Calculated properties

MoS2, neutral Mo vacancy in a sheet, 36-atom cell; HSE06@PBE; CBM depth below vacuum 5.27 eV
In2TeSe (R3m), sheet, 3 layers; PBE+D3(BJ) (remark: doubtful); CBM depth below vacuum 4.33 eV
(1 0 0)-oriented ordered CdSe0.8Te0.2 surface (I-4m2), 4.5 Å slab; PBE; CBM depth below vacuum 3.85 eV
In4GaAs2Sb3 (R3m), (11-20) surface, 8.9 Å film; PBEsol; CBM depth below vacuum 3.91 eV